crystal & symmetry & system & theory & Bader charge of Sr (ground state) [e] \\
\hline
HfO4Zr & Pc & complex of N substituting for O and Sr substituting for Hf (N(O)–Sr(Hf)), polar orthorhombic phase, Hf and Zr in alternate (001) planes, charge -1, on the O site with 2 Hf at 2.12 to 2.24 Å and 2 Zr at 2.15 to 2.26 Å, atom: Sr with 7 O at 2.30 to 2.87 Å and 1 N at 2.53 Å, part of the defect & DFT (r2SCAN) & 1.59 \\